Relaxed structures from a DFT study of Mg on Al's site at the Al core of the 30° Shockley partial in AlAs (F-43m)

They can include metastable forms and reference structures, such as a clean host or a free molecule. Learned potentials proposed many of the starting structures, and made any amorphous part.

The defect in the dipole's cell (Al287As288Mg, net moment 1 μB), relaxed in r2SCAN:
576
Lattice="21.4726 -19.6914 0.9582 20.3661 19.6914 -0.876 0 0 16.0645" pbc="T T T"
As 12.514 9.422 -0.383
Al 14.852 10.239 -0.257
Al 28.767 10.237 -0.312
As 17.218 6.14 -0.207
As 24.185 6.131 -0.174
Al 26.495 6.948 -0.23
Al 19.541 6.953 -0.173
As 19.513 9.41 -0.188
As 26.464 9.404 -0.233
Al 21.832 10.224 -0.182
As 14.874 12.696 -0.236
Al 17.203 13.515 -0.156
Al 24.147 13.499 -0.176
Al 24.254 3.674 -0.118
As 21.834 12.682 -0.146
As 17.272 15.975 -0.066
As 24.174 15.957 -0.099
Al 15.238 0.418 0.037
Al 22.07 0.398 0.029
Al 19.601 16.801 -0.043
As 12.993 -0.459 0.125
Al 26.904 -2.873 0.217
As 31.569 -3.635 0.307
Al 13.015 -2.922 0.28
Al 31.635 -6.082 0.449
Al 10.743 -6.307 0.466
As 10.779 -3.895 0.471
As 8.401 -7.013 0.594
Al 6.103 -2.9 0.712
Mg 34.001 -2.853 0.808
As 6.151 -0.427 0.851
Al 3.911 0.444 0.958
As 41.279 -0.425 1.066
Al 38.976 0.403 1.13
As 4.238 2.887 1.207
As 34.288 -0.316 1.269
Al 6.597 3.689 1.272
As 6.655 6.148 1.371
Al 34.579 3.767 1.478
As 34.591 6.214 1.514
Al 9.002 6.94 1.551
Al 11.35 10.283 1.599
As 11.44 2.821 1.663
As 32.246 3.081 1.676
As 13.707 6.141 1.705
Al 29.95 7.015 1.66
As 29.937 9.458 1.679
As 9.597 -0.613 1.756
Al 13.763 3.683 1.781
Al 27.712 3.691 1.827
As 20.707 6.132 1.842
As 27.66 6.148 1.774
Al 23.023 6.948 1.833
Al 16.04 6.956 1.787
As 16.023 9.412 1.762
As 22.992 9.405 1.822
Al 18.349 10.231 1.819
Al 25.305 10.219 1.784
As 25.299 12.675 1.815
As 18.458 2.86 1.89
As 25.416 2.857 1.895
Al 20.775 3.677 1.903
As 18.365 12.69 1.853
Al 20.686 13.51 1.873
Al 23.06 16.803 1.935
As 23.257 -0.423 2.039
As 30.145 -0.416 1.995
Al 25.563 0.401 2.006
As 20.744 15.97 1.957
As 16.305 -0.414 2.1
Al 11.787 0.407 2.053
Al 18.609 0.409 2.052
Al 32.287 0.711 2.11
As 18.763 -16.818 2.208
Al 21.077 -15.988 2.169
As 21.145 -13.526 2.247
Al 21.139 -6.148 2.248
As 21.077 -3.691 2.179
Al 16.437 -2.87 2.208
Al 23.393 -2.878 2.181
Al 16.536 -12.68 2.309
Al 23.468 -12.707 2.254
As 16.533 -10.226 2.333
As 23.491 -10.246 2.281
Al 18.848 -9.417 2.286
Al 25.818 -9.431 2.323
As 18.822 -6.961 2.267
As 25.809 -6.969 2.294
As 14.139 -3.705 2.308
As 28.081 -3.683 2.276
Al 30.421 -2.871 2.281
Al 14.18 -6.163 2.351
Al 28.14 -6.148 2.357
Al 9.565 -3.014 2.397
As 30.499 -10.275 2.463
Al 11.893 -9.447 2.466
As 11.88 -7 2.498
As 32.846 -6.931 2.49
Al 7.239 -6.205 2.614
Al 35.203 -6.142 2.737
As 7.256 -3.754 2.669
Al 7.501 0.417 2.737
As 35.303 -3.714 2.864
Al 37.605 -2.909 2.938
As 2.844 -0.423 2.976
Al 0.551 0.418 3.034
As 37.828 -0.437 3.126
Al 35.558 0.444 3.205
As 7.82 2.826 3.265
As 35.695 2.907 3.46
Al 33.436 7.007 3.542
Al 10.189 3.595 3.604
As 10.183 6.077 3.588
As 12.514 9.419 3.632
Al 31.102 3.858 3.69
As 31.099 6.281 3.674
Al 12.512 6.945 3.69
Al 28.777 10.249 3.702
As 14.943 2.857 3.829
As 28.865 2.877 3.836
As 17.213 6.131 3.809
As 24.19 6.136 3.84
Al 19.538 6.949 3.844
Al 26.498 6.961 3.786
As 19.516 9.407 3.827
As 26.47 9.417 3.782
Al 14.854 10.225 3.766
Al 21.836 10.226 3.835
As 14.878 12.68 3.792
Al 24.164 13.509 3.84
As 21.946 2.857 3.92
Al 17.276 3.675 3.88
Al 24.252 3.679 3.896
As 21.848 12.687 3.868
Al 17.206 13.508 3.868
As 24.222 15.974 3.914
Al 22.094 0.402 4.035
Al 28.97 0.408 3.984
As 17.293 15.968 3.978
Al 19.609 16.799 3.988
As 19.796 -0.42 4.053
As 26.684 -0.425 4.051
Al 15.083 0.411 4.075
As 22.225 -16.811 4.172
Al 17.632 -15.972 4.235
Al 24.554 -15.982 4.18
As 17.606 -3.695 4.212
As 24.565 -3.697 4.215
Al 19.912 -2.875 4.178
Al 26.886 -2.877 4.249
As 12.746 -0.427 4.189
As 17.679 -13.512 4.303
As 24.628 -13.522 4.266
Al 19.993 -12.697 4.264
Al 26.962 -12.706 4.328
As 20.004 -10.237 4.291
As 26.997 -10.242 4.343
Al 22.325 -9.424 4.286
As 15.353 -6.971 4.343
As 22.305 -6.966 4.266
Al 17.662 -6.151 4.278
Al 24.63 -6.155 4.288
Al 12.957 -2.881 4.3
As 13.068 -10.245 4.444
Al 15.376 -9.424 4.353
Al 29.333 -9.423 4.445
As 29.346 -6.947 4.39
As 31.715 -3.6 4.364
Al 10.688 -6.146 4.49
Al 31.684 -6.088 4.471
As 10.645 -3.655 4.501
As 8.394 -6.991 4.609
Al 6.176 -2.898 4.723
Al 34.111 -2.889 4.806
As 6.438 -0.432 4.818
Al 4.095 0.414 4.945
As 41.22 -0.425 5.099
Al 32.244 0.677 5.077
As 34.384 -0.432 5.196
Al 38.924 0.414 5.165
As 4.268 2.871 5.214
Al 6.615 3.679 5.271
As 6.665 6.143 5.375
Al 34.586 3.777 5.482
As 34.59 6.219 5.537
As 32.275 3.029 5.649
Al 9.006 6.94 5.56
Al 11.352 10.27 5.617
As 11.396 2.79 5.704
As 13.695 6.121 5.725
Al 29.941 7.028 5.7
As 29.933 9.468 5.702
Al 13.74 3.657 5.807
Al 27.696 3.698 5.834
As 27.653 6.155 5.791
Al 16.033 6.939 5.805
Al 23.025 6.946 5.849
As 16.025 9.397 5.78
As 22.993 9.402 5.838
Al 18.351 10.221 5.835
Al 25.305 10.215 5.802
As 25.296 12.669 5.836
As 18.464 2.858 5.903
As 25.403 2.86 5.912
Al 20.779 3.676 5.918
As 20.709 6.131 5.857
As 18.373 12.68 5.868
Al 20.694 13.506 5.886
Al 23.075 16.807 5.941
As 30.234 -0.384 5.978
Al 18.623 0.407 6.035
Al 25.525 0.404 6.042
As 20.763 15.966 5.972
As 16.325 -0.421 6.052
As 23.23 -0.426 6.068
As 18.755 -16.813 6.232
Al 21.072 -15.984 6.191
As 21.071 -3.694 6.202
Al 16.436 -2.876 6.207
Al 23.386 -2.879 6.203
As 21.142 -13.522 6.265
Al 16.537 -12.681 6.327
Al 23.465 -12.698 6.272
As 23.493 -10.238 6.297
Al 18.846 -9.418 6.305
Al 25.823 -9.424 6.341
As 18.819 -6.962 6.29
As 25.82 -6.96 6.309
Al 21.136 -6.15 6.269
As 14.139 -3.713 6.285
As 28.121 -3.67 6.28
Al 30.462 -2.833 6.309
Al 11.657 0.393 6.272
As 16.532 -10.227 6.356
As 11.881 -7.005 6.444
Al 14.184 -6.169 6.351
Al 28.154 -6.138 6.375
As 30.5 -10.275 6.477
Al 11.892 -9.451 6.451
As 32.842 -6.944 6.521
Al 7.235 -6.217 6.643
Al 9.538 -3.01 6.634
Al 35.187 -6.153 6.741
As 7.234 -3.771 6.723
As 35.228 -3.684 6.861
Al 37.584 -2.883 6.935
As 2.874 -0.416 6.922
Al 0.574 0.419 7.004
Al 7.368 0.442 6.96
As 37.737 -0.415 7.158
As 9.541 -0.604 7.257
Al 35.433 0.445 7.289
As 7.781 2.861 7.302
As 35.658 2.899 7.477
Al 10.166 3.613 7.634
As 10.175 6.091 7.606
Al 33.425 7.012 7.564
Al 31.107 3.764 7.689
As 31.11 6.214 7.674
Al 12.51 6.946 7.707
As 12.515 9.419 7.65
Al 28.766 10.239 7.725
As 14.967 2.858 7.842
As 28.845 2.886 7.839
As 17.222 6.133 7.824
Al 26.492 6.95 7.81
As 19.518 9.405 7.845
As 26.463 9.405 7.802
Al 14.854 10.23 7.772
As 14.88 12.693 7.793
As 21.942 2.854 7.941
Al 17.288 3.682 7.893
Al 24.251 3.676 7.92
As 24.183 6.132 7.86
Al 19.544 6.949 7.86
Al 21.836 10.221 7.852
As 21.841 12.679 7.887
Al 17.213 13.509 7.875
Al 24.152 13.497 7.857
As 24.182 15.956 7.934
As 26.719 -0.416 8.039
Al 29.012 0.438 7.952
As 17.28 15.971 7.967
Al 19.612 16.804 7.99
As 19.757 -0.418 8.078
Al 15.239 0.417 8.07
Al 22.065 0.399 8.062
As 22.233 -16.812 8.182
Al 24.564 -15.984 8.185
As 17.584 -3.69 8.23
As 24.581 -3.693 8.223
Al 19.894 -2.873 8.194
As 12.994 -0.46 8.158
Al 17.609 -15.987 8.256
As 17.67 -13.523 8.322
As 24.632 -13.524 8.273
Al 19.986 -12.704 8.282
Al 26.967 -12.717 8.338
As 20.004 -10.243 8.308
Al 22.325 -9.426 8.303
As 22.31 -6.967 8.281
Al 24.635 -6.152 8.303
Al 17.649 -6.148 8.295
Al 13.015 -2.922 8.312
Al 26.907 -2.869 8.254
As 26.997 -10.25 8.358
Al 15.363 -9.422 8.371
As 15.336 -6.965 8.362
As 29.342 -6.953 8.41
As 31.691 -3.602 8.397
As 13.046 -10.226 8.462
Al 29.333 -9.429 8.462
Al 10.743 -6.306 8.499
Al 31.675 -6.089 8.499
As 10.779 -3.895 8.503
As 8.401 -7.012 8.629
Al 6.109 -2.9 8.745
Al 34.05 -2.825 8.854
As 6.153 -0.427 8.884
Al 3.913 0.445 8.991
As 41.264 -0.421 9.092
Al 38.957 0.408 9.156
As 4.239 2.887 9.24
As 34.204 -0.376 9.256
Al 6.598 3.689 9.304
As 6.655 6.149 9.404
Al 34.544 3.752 9.517
As 34.584 6.201 9.549
Al 9.001 6.938 9.584
Al 11.35 10.267 9.637
As 11.44 2.82 9.695
As 32.236 3.017 9.677
As 13.708 6.138 9.737
Al 29.952 7.006 9.699
As 29.938 9.452 9.713
As 9.598 -0.614 9.79
Al 13.764 3.681 9.814
As 27.66 6.143 9.808
Al 16.042 6.948 9.816
As 16.028 9.403 9.786
Al 18.353 10.227 9.849
Al 25.306 10.218 9.819
As 25.301 12.674 9.85
As 18.459 2.859 9.925
As 25.417 2.857 9.93
Al 20.776 3.675 9.939
Al 27.718 3.683 9.873
As 20.708 6.131 9.877
Al 23.024 6.947 9.87
As 22.994 9.403 9.858
As 18.37 12.686 9.883
Al 20.691 13.508 9.902
As 30.079 -0.436 9.968
Al 25.555 0.4 10.045
As 20.752 15.968 9.985
Al 23.066 16.803 9.966
As 16.306 -0.415 10.133
As 23.251 -0.424 10.071
Al 11.787 0.406 10.085
Al 18.611 0.408 10.088
As 18.756 -16.819 10.241
Al 21.073 -15.989 10.202
As 21.07 -3.694 10.207
Al 16.436 -2.871 10.242
Al 23.385 -2.88 10.207
As 21.142 -13.528 10.279
Al 16.527 -12.689 10.343
Al 23.466 -12.709 10.287
As 23.49 -10.248 10.313
Al 18.843 -9.422 10.318
As 18.819 -6.965 10.299
As 25.809 -6.973 10.325
Al 21.135 -6.151 10.279
As 14.138 -3.705 10.34
As 28.093 -3.693 10.298
Al 30.422 -2.846 10.341
Al 32.21 0.663 10.344
As 16.529 -10.234 10.365
Al 25.818 -9.433 10.355
Al 14.179 -6.164 10.384
Al 28.139 -6.152 10.395
Al 9.566 -3.014 10.43
As 30.497 -10.277 10.497
Al 11.891 -9.447 10.5
As 11.878 -7 10.53
As 32.841 -6.947 10.539
Al 7.24 -6.205 10.649
As 7.258 -3.754 10.704
Al 35.19 -6.163 10.751
As 35.241 -3.701 10.825
Al 7.501 0.416 10.771
Al 37.596 -2.894 10.943
As 2.837 -0.422 11.005
As 37.813 -0.435 11.149
Al 0.542 0.417 11.062
Al 35.512 0.367 11.259
As 7.82 2.825 11.297
As 35.664 2.854 11.48
Al 10.188 3.594 11.636
As 10.182 6.075 11.62
Al 33.43 7.002 11.575
Al 31.142 3.818 11.723
As 31.103 6.252 11.702
Al 12.511 6.941 11.723
As 12.513 9.413 11.668
Al 28.778 10.244 11.736
As 17.212 6.131 11.843
Al 26.502 6.957 11.821
As 26.472 9.414 11.817
Al 14.854 10.217 11.781
As 14.881 12.669 11.797
As 14.943 2.857 11.862
As 28.887 2.855 11.865
Al 17.276 3.675 11.914
Al 24.258 3.675 11.933
As 24.193 6.133 11.875
Al 19.537 6.949 11.877
As 19.515 9.408 11.861
Al 21.835 10.227 11.868
As 21.847 12.688 11.901
Al 17.204 13.508 11.891
Al 24.163 13.51 11.872
As 24.221 15.975 11.947
Al 28.988 0.376 12.015
As 21.95 2.855 11.956
As 17.281 15.968 11.983
Al 19.6 16.798 12.003
As 19.8 -0.42 12.089
As 26.685 -0.427 12.082
Al 15.084 0.41 12.108
Al 22.1 0.401 12.074
As 22.222 -16.812 12.203
Al 24.552 -15.983 12.212
As 17.606 -3.696 12.245
As 24.553 -3.703 12.234
Al 19.912 -2.875 12.211
As 12.747 -0.427 12.222
Al 17.601 -15.997 12.266
As 17.667 -13.531 12.335
As 24.626 -13.524 12.297
Al 19.982 -12.708 12.296
As 19.998 -10.246 12.323
Al 22.319 -9.431 12.317
As 22.299 -6.972 12.296
Al 17.661 -6.152 12.31
Al 24.624 -6.16 12.317
Al 12.957 -2.881 12.334
Al 26.87 -2.88 12.262
Al 26.96 -12.709 12.36
As 26.995 -10.244 12.376
Al 15.374 -9.427 12.385
As 15.353 -6.973 12.375
As 29.344 -6.95 12.425
As 31.704 -3.59 12.408
As 13.067 -10.249 12.475
Al 29.331 -9.425 12.481
Al 10.688 -6.146 12.523
Al 31.678 -6.079 12.517
As 10.646 -3.656 12.535
As 8.395 -6.994 12.643
Al 6.175 -2.898 12.756
As 6.435 -0.432 12.849
Al 34.108 -2.882 12.858
Al 32.286 0.649 12.941
Al 4.091 0.413 12.975
As 41.212 -0.426 13.126
Al 38.913 0.405 13.205
As 4.266 2.869 13.245
As 34.423 -0.456 13.306
Al 6.613 3.677 13.302
As 6.662 6.139 13.408
Al 34.57 3.763 13.508
As 34.592 6.21 13.562
Al 9.004 6.936 13.592
Al 11.346 10.273 13.649
As 11.396 2.79 13.736
As 32.286 2.987 13.701
Al 29.949 7.016 13.724
As 29.937 9.459 13.733
Al 13.74 3.657 13.84
As 13.695 6.121 13.759
As 27.66 6.145 13.822
Al 16.031 6.946 13.836
As 16.019 9.405 13.809
Al 25.304 10.215 13.833
As 18.463 2.86 13.936
As 25.417 2.855 13.947
Al 27.717 3.684 13.857
As 20.709 6.132 13.89
Al 23.025 6.946 13.881
As 22.991 9.403 13.872
Al 18.346 10.227 13.865
As 18.365 12.686 13.899
As 25.294 12.669 13.869
Al 20.687 13.508 13.916
As 30.274 -0.382 14.007
Al 20.78 3.676 13.951
As 20.749 15.969 13.997
Al 23.065 16.807 13.97
As 16.326 -0.421 14.085
As 23.246 -0.425 14.107
Al 18.624 0.408 14.069
Al 25.548 0.398 14.082
Al 21.064 -15.988 14.22
As 21.073 -3.694 14.234
Al 16.438 -2.876 14.24
Al 23.389 -2.88 14.233
As 18.747 -16.82 14.258
As 21.138 -13.527 14.296
Al 23.46 -12.703 14.303
As 23.487 -10.244 14.328
Al 18.846 -9.419 14.337
As 18.819 -6.962 14.322
As 25.808 -6.969 14.339
Al 21.136 -6.151 14.3
As 14.14 -3.713 14.317
As 28.073 -3.681 14.287
Al 30.398 -2.834 14.335
Al 11.656 0.393 14.304
Al 16.534 -12.684 14.357
As 16.532 -10.229 14.387
Al 25.816 -9.431 14.372
Al 14.184 -6.169 14.383
Al 28.138 -6.144 14.406
As 30.496 -10.281 14.51
Al 11.893 -9.452 14.482
As 11.882 -7.006 14.476
As 32.84 -6.946 14.555
Al 7.234 -6.217 14.675
Al 35.2 -6.165 14.749
Al 9.537 -3.01 14.667
As 7.233 -3.771 14.756
As 35.264 -3.749 14.815
Al 37.565 -2.905 14.949
As 2.871 -0.416 14.952
Al 0.57 0.416 15.034
Al 7.366 0.442 14.992
As 37.763 -0.432 15.208
As 9.54 -0.604 15.288
Al 35.475 0.46 15.341
As 7.78 2.861 15.334
As 35.677 2.918 15.498
As 10.174 6.09 15.639
Al 33.431 7.012 15.588
Al 10.165 3.614 15.666
Al 31.123 3.766 15.702
As 31.116 6.215 15.709
Al 12.508 6.95 15.739
As 14.966 2.86 15.875
As 28.862 2.884 15.877
Al 17.286 3.687 15.924
Al 29.066 0.437 15.976
As 21.945 2.854 15.972
As 19.76 -0.417 16.11
As 26.76 -0.416 16.086
As 22.229 -16.814 16.21
Al 24.559 -15.988 16.216
Al 19.899 -2.872 16.228
Al 17.62 -15.977 16.286
As 24.626 -13.529 16.304
Al 19.99 -12.699 16.314
As 20.006 -10.239 16.34
Al 22.326 -9.424 16.336
As 22.31 -6.965 16.313
Al 24.634 -6.152 16.334
Al 17.651 -6.147 16.327
As 17.588 -3.689 16.263
As 24.578 -3.692 16.257
As 17.677 -13.515 16.353
Al 26.961 -12.725 16.37
As 26.986 -10.261 16.389
Al 15.365 -9.42 16.402
As 15.337 -6.963 16.394
As 29.319 -6.978 16.437
As 13.049 -10.225 16.492
Al 29.319 -9.443 16.494
